First-principles data

crystal  symmetry  functional  result
LaAuSn  P-6m2, No. 187  r²SCAN  mean atomic volume 26.7 Å³/atom
P3N3Br8  Cm, No. 8  r²SCAN+D4  ΔHf -0.33 eV per atom